| Compound | System | Method | Remark | Result |
|---|---|---|---|---|
| 5-atom silver cluster on the (0001) surface of ruthenium | most stable three-dimensional or standing geometry | r2SCAN+rVV10 | the program warned about an electronic state | smallest Ag-Ag separation within the cluster 2.76 Å; min. distance to a surface ruthenium atom 2.75 Å; total Bader charge of the cluster -0.02 e; net Hirshfeld spin moment of the cluster 0.0 μB; E_adh, frozen free-cluster reference (positive = bound) 8.98 eV |
| a 6-atom Ag cluster on bare TiC(100) | lowest heaped or upright form | r2SCAN+rVV10 | - | smallest Ag-Ag separation within the cluster 2.71 Å; min. distance to a surface carbon atom 2.19 Å; total Bader charge of the cluster 0.18 e; net Hirshfeld spin moment of the cluster 0.0 μB; E_adh, frozen free-cluster reference (positive = bound) 6.44 eV |
| 4-atom silver cluster on the (110) surface of molybdenum | most stable horizontal arrangement | r2SCAN+rVV10 | - | smallest Ag-Ag separation within the cluster 2.86 Å; min. distance to a surface molybdenum atom 2.72 Å; total Bader charge of the cluster -0.88 e; net Hirshfeld spin moment of the cluster 0.0 μB; E_adh, frozen free-cluster reference (positive = bound) 8.33 eV |
| Ag_n cluster (n = 6) on a 4H-SiC(0001) slab with all top Si atoms singly H-terminated | most stable three-dimensional or standing geometry | r2SCAN+rVV10 | - | smallest Ag-Ag separation within the cluster 2.67 Å; min. distance to a surface hydrogen atom 2.17 Å; total Bader charge of the cluster 0.05 e; net Hirshfeld spin moment of the cluster 0.0 μB; E_adh, frozen free-cluster reference (positive = bound) 1.20 eV |
| 5-atom Ag cluster on TiN(111) terminated by a complete O layer at the positions of the next N layer | most stable three-dimensional or standing geometry | r2SCAN+rVV10 | an idealized termination | smallest Ag-Ag separation within the cluster 2.61 Å; min. distance to a surface oxygen atom 2.24 Å; total Bader charge of the cluster 0.82 e; net Hirshfeld spin moment of the cluster 0.0 μB; E_adh, frozen free-cluster reference (positive = bound) 2.71 eV |
| adsorbed silver cluster of 5 atoms on graphene | most stable three-dimensional or standing geometry | r2SCAN+rVV10 | - | smallest Ag-Ag separation within the cluster 2.63 Å; min. distance to a surface carbon atom 2.64 Å; total Bader charge of the cluster 0.46 e; net Hirshfeld spin moment of the cluster 0.2 μB; E_adh, frozen free-cluster reference (positive = bound) 0.93 eV |
| a 2-atom Ag cluster on Cu(100) | lowest flat-lying form | r2SCAN+rVV10 | - | smallest Ag-Ag separation within the cluster 2.75 Å; min. distance to a surface copper atom 2.57 Å; total Bader charge of the cluster -0.13 e; net Hirshfeld spin moment of the cluster 0.0 μB; E_adh, frozen free-cluster reference (positive = bound) 4.25 eV |
| 4-atom silver nucleus on the surface of monolayer WS2 | most stable horizontal arrangement | r2SCAN+rVV10 | - | smallest Ag-Ag separation within the cluster 2.62 Å; min. distance to a surface sulfur atom 2.62 Å; total Bader charge of the cluster 0.35 e; net Hirshfeld spin moment of the cluster 0.0 μB; E_adh, frozen free-cluster reference (positive = bound) 1.45 eV |
| 4-atom silver cluster on the (110) surface of tantalum | most stable horizontal arrangement | r2SCAN+rVV10 | - | smallest Ag-Ag separation within the cluster 2.88 Å; min. distance to a surface tantalum atom 2.76 Å; total Bader charge of the cluster -1.61 e; net Hirshfeld spin moment of the cluster 0.0 μB; E_adh, frozen free-cluster reference (positive = bound) 10.34 eV |
| Ag_2 cluster on α-cristobalite SiO2(101) with 4.9 single silanols per nm² | most stable horizontal arrangement | r2SCAN+rVV10 | the flat form isn't level | smallest Ag-Ag separation within the cluster 2.54 Å; min. distance to a surface oxygen atom 2.35 Å; total Bader charge of the cluster 0.07 e; net Hirshfeld spin moment of the cluster 0.0 μB; E_adh, frozen free-cluster reference (positive = bound) 0.94 eV |
| a 5-atom Ag cluster on bare β-Mo2N(001) | lowest heaped or upright form | PBEsol | - | smallest Ag-Ag separation within the cluster 2.67 Å; min. distance to a surface nitrogen atom 2.30 Å; total Bader charge of the cluster -0.67 e; net Hirshfeld spin moment of the cluster 0.0 μB; E_adh, frozen free-cluster reference (positive = bound) 6.87 eV |
| 3-atom silver cluster on the (111) surface of iridium | most stable horizontal arrangement | r2SCAN+rVV10 | - | smallest Ag-Ag separation within the cluster 2.83 Å; min. distance to a surface iridium atom 2.74 Å; total Bader charge of the cluster 0.47 e; net Hirshfeld spin moment of the cluster 0.0 μB; E_adh, frozen free-cluster reference (positive = bound) 6.55 eV |